Computed values

When a Ta_{Ge} center in GeBi2Te4 [R-3m] (1 of 4 replaced) is calculated with r²SCANh, the calculated maximum gap around the Fermi energy is 0.421 eV, the calculated energy gap between occupied and unoccupied states is 0.168 eV, the total magnetization of the cell is 3 μ_B and the maximum local spin moment is 1.846 μ_B. In experiments on undoped GeBi2Te4 (R-3m), the band gap is 0.18 eV. When LiCu3Cl4 [I-42m] is calculated with SOGGA, the lowest photon energy hν with α ≥ 10 μm⁻¹ is 3.607 eV, the 589 nm reflectivity is 14.12 %, the index of refraction n for 589 nm light is 2.195, the extinction coefficient k at 589 nm is 0.125, the index of refraction n for 193 nm light is 2.168 and the extinction coefficient k at 193 nm is 0.910. We ran r²SCAN+D3(BJ)+SOC on the (11-20) surface of MgCd3Se3Te [P3m1] (10.9 Å film) (remark: doubtful: it includes the strain energy of another functional's geometry) and found that its surface energy per unit area is 0.42 J/m^2. When the (110) surface of Ba3ZnN2O [P4/mmm] (14.4 Å film) is calculated with r²SCAN+SOC, the CBM depth below vacuum is 1.80 eV. We ran SOGGA on Ag2Pt7La3 [C2/m] and found that its density of electronic states g(E) within roughly 0.4 eV on either side of the Fermi level is 0.574 states/eV per atom. When a Bi_{Sn} center (site 2 of 3) in Sn3Ge3Se5Te [P3m1] (1 of 9 replaced) is calculated with WC (remark: doubtful: it includes the strain energy of another functional's geometry), the substitution energy is 0.67 eV. When Fr2TaCl6 [Fm-3m] is calculated with HSEsol, the calculated electronic band gap is 0.00 eV. We ran PET-OMAD-S (machine-learned potential) on Ga2IrZr [Cmcm] and found that its formation energy from the elements is -0.71 eV atom⁻¹. We ran r²SCAN on K3P [P6_3/mmc] and found that its highest Γ-point phonon frequency of the simulation cell is 179.1 1/cm. When a Ge_{Pb} center (6-fold site) in minium (Pb3O4) (1 of 12 replaced) is calculated with r²SCAN+rVV10, the substitution energy is -2.23 eV. When a (001) surface slab of AlW (~12 Å slab cut parallel to {100} of the cubic parent structure, with Cu occupying the outermost Al sites) is calculated with r²SCAN, the work function Φ is 4.71 eV. When Ag2Al2Se3S [C2] is calculated with HSE, the bulk elastic modulus is 58 GPa.